| Compound | Space group | Functional | Result |
|---|---|---|---|
| MoV2Se4Te2 | #187 | r2SCAN+rVV10 | density 6.180 g cm⁻³; average nearest-neighbor distance ⟨dNN⟩ 2.579 Å; lattice constant a 3.412 Å; c-axis length 20.50 Å; average of the 6 shortest interatomic distances from the V site 2.516 Å |
| TaSn4S8Se2 | P3m1 | r2SCAN+rVV10 | density 5.172 g cm⁻³; average nearest-neighbor distance ⟨dNN⟩ 2.569 Å; lattice constant a 3.635 Å; c-axis length 30.03 Å; average of the 6 shortest interatomic distances from the Ta site 2.573 Å |
| intermetallic Co2PtNi2Al5 | #123 | r²SCAN | density 7.781 g cm⁻³; average nearest-neighbor distance ⟨dNN⟩ 2.485 Å |
| sodium tetrathioarsenate (Na3AsS4) | #121 | r²SCAN | density 2.116 g cm⁻³; average nearest-neighbor distance ⟨dNN⟩ 2.396 Å; lattice constant a 6.256 Å; c-axis length 10.91 Å; average of the 4 shortest interatomic distances from the Na site 2.773 Å |